Crystal	Functional	r(Zr–Cl) of the reacting bond in the first reactant [Å]	Mayer's bond order for the reacting zirconium-chlorine bond in the first-listed reactant	Atomic charge of Zr in the first reactant from Hirshfeld population analysis [e]	Silicon-silicon internuclear separation in the reacting bond of the second reactant [Å]	Order of the reacting silicon-silicon bond in the second reactant from Mayer analysis	Hirshfeld charge of the reacting Si atom in the second reactant [e]
gas-phase silylation reaction ZrCl$_4$ + Si$_2$Cl$_6$ → Zr(SiCl$_3$)Cl$_3$ + SiCl$_4$	ωB97X-D3(BJ)	2.31	1.12	0.63	2.31	0.90	0.24